ωB97M-V/SMD//B3LYP-D4 run on intermediate in the aqueous cleavage of the Si-As bond of SiH2(OH)-AsH2 (a cluster model of arsenic-doped silicon) by water (helped by H3PO4), 3 further explicit waters, etchant at 1 mol/L, direct path with no adduct; at this point: with the bond whole finished: Si-As Wiberg bond order (bond to the leaving group) = 0.80, intrinsic atomic orbital charge on the central Si = 1.06 e, intrinsic atomic orbital charge on the leaving As = 0.47 e
ωB97M-V/SMD//B3LYP-D4 run on first transition state in the aqueous cleavage of the Si-As bond of SiF3-AsH2 (a cluster model of arsenic-doped silicon) by water, 3 further explicit waters, in pure water, associative path; at this point: Si-O forms finished: Si-As Wiberg bond order (bond to the leaving group) = 0.98, intrinsic atomic orbital charge on the central Si = 1.70 e, intrinsic atomic orbital charge on the leaving As = -0.05 e, Si-O Wiberg bond order (forming bond) = 0.22